DFT results

Task: estimate the HSE06+D3(BJ) result for ZrSnS₂Te₂ in P3m1, trigonal (+1.5% uniaxial strain along [11-20]).
Answer: density of states within about 0.2 eV of the Fermi level 0.081 states/eV per atom, energy relative to the unstrained cell 1.157 meV/atom and uniaxial stress, positive in tension 1.085 GPa

Task: estimate the DFT (r2SCAN) result for Fe2CoPb in F-43m.
Answer: net magnetic moment 1.7 μB/atom